Calculated properties

We ran r2SCAN + spin-orbit coupling on titanium(IV) sulfite (Ti(SO3)2) (P21/c, no. 14) and found that its valence spin splitting is 0.00 meV, its valence spin splitting coefficient α is 0.00 eV Å, its conduction spin splitting is 0.00 meV and its conduction spin splitting coefficient α is 0.00 eV Å. We ran r2SCAN + spin-orbit coupling on C6H9FO4 (P212121, no. 19) and found that its valence spin splitting is 0.00 meV and its conduction spin splitting is 0.00 meV. We ran r2SCAN + spin-orbit coupling on silicon dichloride (SiCl2) (Pnma, no. 62) and found that its valence spin splitting is 0.00 meV, its valence spin splitting coefficient α is 0.00 eV Å, its conduction spin splitting is 0.00 meV and its conduction spin splitting coefficient α is 0.00 eV Å. When Ge(IO3)4 (P-1) is calculated with r2SCAN + spin-orbit coupling, the valence spin splitting is 0.00 meV, the valence spin splitting coefficient α is 0.00 eV Å, the conduction spin splitting is 0.00 meV and the conduction spin splitting coefficient α is 0.00 eV Å. When Ba4Sb2O (P21/m) is calculated with r2SCAN + spin-orbit coupling, the valence spin splitting is 0.00 meV, the valence spin splitting coefficient α is 0.00 eV Å, the conduction spin splitting is 0.00 meV and the conduction spin splitting coefficient α is 0.00 eV Å. We ran r2SCAN + spin-orbit coupling on C26H20N2O2S4 (P-1) and found that its valence spin splitting is 0.00 meV, its valence spin splitting coefficient α is 0.00 eV Å, its conduction spin splitting is 0.00 meV and its conduction spin splitting coefficient α is 0.00 eV Å. When CaMg2ZnF8 (Cmmm) is calculated with r2SCAN + spin-orbit coupling, the valence spin splitting is 0.00 meV, the valence spin splitting coefficient α is 0.00 eV Å, the conduction spin splitting is 0.00 meV and the conduction spin splitting coefficient α is 0.00 eV Å. We ran r2SCAN + spin-orbit coupling on C6H8O3 (P21/c) and found that its valence spin splitting is 0.00 meV, its valence spin splitting coefficient α is 0.00 eV Å, its conduction spin splitting is 0.00 meV and its conduction spin splitting coefficient α is 0.00 eV Å.